monoclinic ZrPtS₄ (P2/m, #10); rev-vdW-DF2; effective mass of electrons 0.42 m0
monoclinic ZrTiO₄ (P2₁, #4), uniaxial strain ∥ [010]: +1.5%; LDA (remark: doubtful); effective mass of electrons 1.77 m0
orthorhombic PbBi₂HfO₆ (Pmm2, #25); TPSS; effective mass of electrons 0.56 m0
monoclinic YSb₂BN₄ (Cm, #8), under 6 GPa; PBEsol; effective mass of electrons 0.44 m0
Sr2HfTiO6 (P4/mbm); PBEsol+U; effective mass of electrons 0.72 m0
monoclinic GeSi₃O₈ (P2/m, #10), biaxially strained by -2% in the (010) plane; PBEsol; effective mass of electrons 0.48 m0
tetragonal InAlO₃ (I4/mcm, #140); PBE; effective mass of electrons 0.22 m0
rhombohedral PbNb₂O₆ (R3, #146); PBE (remark: doubtful); effective mass of electrons 5.54 m0